First-principles data

When rhombohedral elemental bismuth (space group R-3m) is calculated with DFT-r2SCAN, the largest normal-mode wavenumber at the simulation cell's Brillouin-zone center is 113.5 cm-1.
We ran MACE-MPA-0 (machine-learned potential) on ZrTiGe2 (space group Pmmn) and found that its largest normal-mode wavenumber at the simulation cell's Brillouin-zone center is 245.7 cm-1.
When BaSrZrSnO6 (space group P42/mmc) is calculated with DFT-PBEsol, the largest normal-mode wavenumber at the simulation cell's Brillouin-zone center is 799.2 cm-1 and the energy relative to the F-43m ordering is -1.780 meV/atom.
When Pb3STe2 (space group Cmcm) is calculated with PET-OMat-S (machine-learned potential), the largest normal-mode wavenumber at the simulation cell's Brillouin-zone center is 174.9 cm-1 and the energy relative to the I4/mmm ordering is -2.939 meV/atom.
When rhombohedral Sb (space group R-3m) is calculated with DFT-PBEsol, the largest normal-mode wavenumber at the simulation cell's Brillouin-zone center is 139.7 cm-1.